MgRuCuSn [F$\bar{4}$3m, no. 216]
functional: DFT-HSE06
formation energy: -0.12 eV per atom

RbHg$_2$InSe$_4$ [I222, no. 23]
functional: DFT-r2SCAN
remark: without LO-TO splitting
highest optical phonon frequency at Γ: 241 1/cm